Si(110) with an overlayer of SiO2, Si atom (bonded to 3 Si at 2.35 to 2.41 Å; 2.1 Å from the defect's centre; 8.7 Å into the Si from the interface) at a Si vacancy (charge -1; spin moment 1 μB; 8.6 Å into the Si from the interface) in a stack by r2SCAN ΔSCF on HSE06 geometries (remark: atoms' shifts narrowly missed their lab check; one small model of the interface; the mean of any spin-split line; the frozen core made Si's shifts 12% too large in test molecules) -> core-level Si 2p binding-energy shift (relative to the mean line inside the Si without the defect) -0.99 eV
HfO2/SiO2 on Si0.75Ge0.25(001) pseudomorphically strained to Si, Si atom (bonded to 3 Si at 2.35 to 2.39 Å; 2.1 Å from the defect's centre; 3.0 Å into the Si0.75Ge0.25 from the Si0.75Ge0.25/SiO2 interface at the channel's upper face) at a Si vacancy (charge -2; 1.7 Å into the Si0.75Ge0.25 from the Si0.75Ge0.25/SiO2 interface at the channel's upper face) in a stack by r2SCAN ΔSCF on HSE06 geometries (remark: atoms' shifts narrowly missed their lab check; one small model of the interface; the alloy is an ordered stand-in; atoms move off their sites; the frozen core made Si's shifts 12% too large in test molecules) -> core-level Si 2p binding-energy shift (relative to the mean line inside the Si0.75Ge0.25 without the defect) -1.40 eV
N-incorporated SiO2 on the polar surfaces of 4H-SiC, Si atom (bonded to 2 O at 1.64 Å, 1 C at 1.86 Å and 1 Si at 2.53 Å; 1.5 Å from the defect's centre; 1.0 Å into the amorphous SiO2 from the interface at the C face (000-1) of 4H-SiC) at an O vacancy (charge 0; 1.5 Å into the amorphous SiO2 from the interface at the C face (000-1) of 4H-SiC) in a stack by HSE06 ΔSCF (remark: atoms' shifts narrowly missed their lab check; one small model of the interface; the frozen core made Si's shifts 12% too large in test molecules) -> core-level Si 2p binding-energy shift (relative to the same atom without the defect) -0.74 eV
Si(001) with an overlayer of Si4O5N2, Si atom (bonded to 4 Si at 2.33 to 2.47 Å; 4.1 Å from the defect's centre; 5.2 Å into the Si from the interface) at interstitial H (charge -1; 7.4 Å into the Si from the interface) in a stack by r2SCAN ΔSCF on HSE06 geometries (remark: atoms' shifts narrowly missed their lab check; one small model of the interface; the frozen core made Si's shifts 12% too large in test molecules) -> core-level Si 2p binding-energy shift (relative to the same atom without the defect) -0.71 eV
HfO2/SiO2 on Si(001), Si atom (bonded to 1 O at 1.67 Å, 1 N at 1.71 Å and 2 Si at 2.30 to 2.32 Å; bonded to the added N; 0.7 Å into the Si from the Si/SiO2 interface at the channel's upper face) at a Si dangling bond (backed by two Si and one O) with added NH2 (charge 0; 0.2 Å into the amorphous SiO2 from the Si/SiO2 interface at the channel's upper face) in a stack by r2SCAN ΔSCF on HSE06 geometries (remark: atoms' shifts narrowly missed their lab check; one small model of the interface; the frozen core made Si's shifts 12% too large in test molecules) -> core-level Si 2p binding-energy shift (relative to the mean line inside the Si without the defect) 1.14 eV